dipotassium hexachloropalladate (K₂PdCl₆) (No. 225), (111) facet, 17.2 Å thin film by DFT (PBE) → γ_surf 0.06 J/m²
rock-salt HfN (Fm-3m) by DFT (PBE) → unit-cell parameter a 4.542 angstrom, mass per unit volume 13.64 g/cm^3, average nearest-neighbor distance 2.271 angstrom, average distance between Hf and its 6 nearest neighbours 2.271 angstrom; vs experimental value: a = 4.525 Å (rock-salt), density 13.8 g/cm³ (cubic, 298 K)
CHf₂N (No. 164) by DFT (PBE) → D(E) averaged from about 0.4 eV below to about 0.4 eV above EF 0.280 states/eV per atom
ilmenite-type magnesium metastannate(112̄0) slab, 10.7 Å thin film by r2SCAN+D3(BJ)-ATM → ionization potential 7.05 eV